Simulation summary

Q: What does r2SCAN give for delafossite CuO$_2$Y (space group R$\bar{3}$m, No. 166)?
A: The distance from the electrons' edge to the other spin's is 0.00 eV, the electrons' distance to the next band at their edge is 1.75 eV, the holes' least distance to the next band, among the states near their edge is 0.19 eV, the hole mass in the lightest direction is 2.34 mₑ, the hole mass in the heaviest direction is 12.14 mₑ and the distance from the holes' edge to the other spin's is 0.00 eV.

Task: estimate the r2SCAN+rVV10 result for Ga$_2$Ge$_2$Li$_2$Se$_3$Si$_8$ (space group P$\bar{3}$m1, No. 164).
Answer: volume 21.1 Å³ per atom

Task: estimate the r2SCAN result for a CaNd$_2$Os$_3$Si$_9$(311) slab (space group Fmm2, No. 42).
Answer: surface energy 1.46 J/m²

Task: estimate the r2SCAN result for Ta$_2$WZn$_2$ (space group I4/mmm, No. 139).
Answer: density 13.85 g/cm³, energy above competing phases 252 meV/atom, cohesive energy 5.26 eV/atom and states at Fermi level 0.58 per eV per atom

Task: estimate the r2SCAN result for CaCuNaSi (space group Pmn2$_1$, No. 31).
Answer: density 2.67 g/cm³, energy above competing phases 179 meV/atom and cohesive energy 3.08 eV/atom

Task: estimate the HSE06 result for BeMgTe$_3$Zn (space group P3$_1$, No. 144).
Answer: theoretical band gap 3.13 eV

Q: What does r2SCAN+U+rVV10 give for I$_4$In$_2$Mn (space group I$\bar{4}$2m, No. 121)?
A: The bulk modulus is 12 GPa.

Task: estimate the r2SCAN result for Cs$_5$Ir$_{14}$O$_{28}$ (space group P$\bar{6}$, No. 174).
Answer: theoretical band gap 0.00 eV

Q: What does HSEsol give for As$_{32}$Cd$_{16}$Ge$_{15}$Te (space group P$\bar{4}$, No. 81)?
A: The net moment is 0.00 μB per atom.

Task: estimate the r2SCAN, an upper bound result for O$_9$Sc$_4$Sr$_3$ (space group R3, No. 146).
Answer: depth of the polar well 0.1 meV per atom and barrier to reversing the polarisation 0.1 meV per atom

Task: estimate the HSE06 result for BaCl$_2$Ga$_2$Ge$_2$Mg$_3$O$_{10}$ (space group P$\bar{1}$, No. 2).
Answer: least vertical distance from the electrons' band to the next, near its edge, in HSE06, up to 5 eV 2.13 eV

Q: What does r2SCAN give for ReB4 (space group P63/mmc)?
A: The density is 9.52 g/cm³, the energy above competing phases is 73 meV/atom, the cohesive energy is 6.66 eV/atom and the states at Fermi level is 0.18 per eV per atom.

Task: estimate the r2SCAN+rVV10 result for a Ge$_2$N$_2$O(001) slab (space group Cmc2$_1$, No. 36) (remark: may be polar).
Answer: surface energy 2.09 J/m²

Task: estimate the r2SCAN result for a CuS$_2$Sc(30$\bar{1}$) slab (space group C2/m, No. 12).
Answer: surface energy 0.46 J/m²

Task: estimate the r2SCAN result for an AuCu3-type Pd$_3$Y(110) slab.
Answer: surface energy 1.63 J/m²

Task: estimate the r2SCAN result for a pseudocubic P$_4$Si$_3$(100) slab (space group P$\bar{4}$3m, No. 215).
Answer: surface energy 0.77 J/m²